Crystal  Symmetry  Method  Remark  Result
Hf3RhPd2Al3  P-62m, no. 189  DFT-PBEsol  -  min. optical phonon freq. at Γ (imag. as negative) 98.03 cm⁻¹
ScPd4Ga2Al  R-3m  PET-OMat-S (machine-learned potential)  -  min. optical phonon freq. at Γ (imag. as negative) 59.93 cm⁻¹
LiBa2AlS4  P2_1/m, no. 11  DFT-PBEsol  -  min. optical phonon freq. at Γ (imag. as negative) 18.30 cm⁻¹
FePt4Pd4  I4/mmm, no. 139  PET-OMat-S (machine-learned potential)  -  min. optical phonon freq. at Γ (imag. as negative) 90.51 cm⁻¹
NbSn2S6  P-31m, no. 162  rVV10  -  min. optical phonon freq. at Γ (imag. as negative) -102.3 cm⁻¹
CaIrSn  P-62m, no. 189  DFT-PBEsol  -  min. optical phonon freq. at Γ (imag. as negative) 75.95 cm⁻¹
CoNiCu  P4mm, no. 99  MACE-MPA-0 (machine-learned potential)  -  min. optical phonon freq. at Γ (imag. as negative) 98.75 cm⁻¹
Nb5Al3  I4/mcm  PET-OMAD-S (machine-learned potential)  -  min. optical phonon freq. at Γ (imag. as negative) 59.31 cm⁻¹
Zr3GeO  Cmcm  SevenNet-0 (machine-learned potential)  -  min. optical phonon freq. at Γ (imag. as negative) 70.57 cm⁻¹
RhCo4  I4/mmm, no. 139  DFT-PBEsol  -  min. optical phonon freq. at Γ (imag. as negative) 119.9 cm⁻¹
MgPb2SSe2  P3m1  DFT-PBEsol  -  min. optical phonon freq. at Γ (imag. as negative) 49.85 cm⁻¹
FeAs4  C2/m, no. 12  SevenNet-l3i5 (machine-learned potential)  -  min. optical phonon freq. at Γ (imag. as negative) 80.76 cm⁻¹
Co2Pd2Ni  I4mm, no. 107  DFT-PBEsol  -  min. optical phonon freq. at Γ (imag. as negative) 107.4 cm⁻¹
Ti4VFe5  P4/mmm  PET-OMat-S (machine-learned potential)  -  min. optical phonon freq. at Γ (imag. as negative) 74.08 cm⁻¹
Ta4VMo  P4/mmm, no. 123  DFT-PBEsol  -  min. optical phonon freq. at Γ (imag. as negative) 44.99 cm⁻¹
Ta5W4Pd  P4/mmm  EAM (force field)  -  min. optical phonon freq. at Γ (imag. as negative) 48.94 cm⁻¹
MnGaAl2  I4/mmm, no. 139  PET-OMat-S (machine-learned potential)  -  min. optical phonon freq. at Γ (imag. as negative) 152.1 cm⁻¹
Cs2Ga2As2O  C2/m, no. 12  DFT-PBEsol  -  min. optical phonon freq. at Γ (imag. as negative) 50.35 cm⁻¹
CrMnSb2O8  Cmmm, no. 65  PET-OMat-S (machine-learned potential)  not the ground state  min. optical phonon freq. at Γ (imag. as negative) 109.0 cm⁻¹
BaSrSi  Pnma, no. 62  DFT-PBEsol  -  min. optical phonon freq. at Γ (imag. as negative) 45.13 cm⁻¹
Rb2ZrCl4Br2  I4/m, no. 87  DFT-PBEsol  -  min. optical phonon freq. at Γ (imag. as negative) 32.23 cm⁻¹; orientationally averaged electronic relative permittivity εr,∞ 3.210; directionally averaged long-wavelength refractive index 1.792; birefringence (ne − no) 0.054
WPd12  Im-3, no. 204  PET-MAD-S 1.6 (machine-learned potential)  -  min. optical phonon freq. at Γ (imag. as negative) 89.75 cm⁻¹
CaAg2SiSe4  I222, no. 23  DFT-PBEsol  -  min. optical phonon freq. at Γ (imag. as negative) 25.68 cm⁻¹
MnFe2Co  P-6m2  DFT-r2SCAN  doubtful  min. optical phonon freq. at Γ (imag. as negative) -274.6 cm⁻¹